r2SCAN+rVV10 with HSE06 band edges run on C6H7NO2S in Pc finished: p-type doping limit above the VBM = 1.55 eV
HSE06 run on lacunar spinel Mo4GaSe8, (111) facet, Ga-terminated, with Se beneath, from the bulk band edges finished: valence band maximum below the vacuum level = 6.2 eV
r2SCAN+rVV10 run on Ta3SiTe6 in Pnma, (010) facet, terminated by 3 Te, with Ta3Si beneath finished: specific surface energy = 0.2 J m-2
r²SCAN run on PuS in R-3m, (0001) surface, ending in half a plane of Pu over S finished: work function = 2.4 eV
r²SCAN run on hafnon (HfSiO4), complex of La replacing Hf and a H interstitial finished: metastable transition level ε(-/0) measured from the VBM = 5.38 eV, metastable transition level ε(2-/-) measured from the VBM = 2.87 eV
r²SCAN run on L12 Pt3Mn in Pm-3m, (110) facet, terminated by half a plane of MnPt, with 2 Pt beneath finished: tensile surface stress τ averaged over in-plane directions = 2.1 N/m
r²SCAN run on Zr2Ta3Ir in P63/mmc, (10-11) surface, ending in half a plane of Ir over Ta finished: work function = 3.6 eV
HSE06 run on hexagonal BN, complex of a B-on-N antisite and C replacing N (remark: B_N–C_N(+3) may not be converged) finished: magnetic moment (q = +3) = 0 μ_B
HSE06 run on molybdenite (MoS2) in P63/mmc, complex of F replacing S and a H interstitial finished: magnetic moment (q = +2) = 0 μ_B, magnetic moment (q = 0) = 0 μ_B, magnetic moment (q = -1) = 1 μ_B
HSE06 run on InHg2CuS4 in Pmn21, vacant Cu site finished: transition level ε(-/0) measured from the VBM = 0.03 eV, transition level ε(-/0) measured down from the CBM = 0.69 eV
HSE06 run on fluorite CaF2, complex of La replacing Ca and Na replacing Ca (remark: the host may rearrange around La_Ca–Na_Ca(-2); the host may rearrange around La_Ca(-2); some electrons of La_Ca(-2) may be the host's own; a lower state of La_Ca(-2) may be missing) finished: complex binding energy (energy cost of separating the pair) for EF at the CBM = -0.36 eV
r2SCAN with HSE06 band edges run on chalcopyrite BeSiN2 in I-42d, Li replacing Be (remark: further charges may be stable) finished: transition level ε(-/0) measured from the VBM = 1.35 eV, transition level ε(-/0) measured down from the CBM = 3.52 eV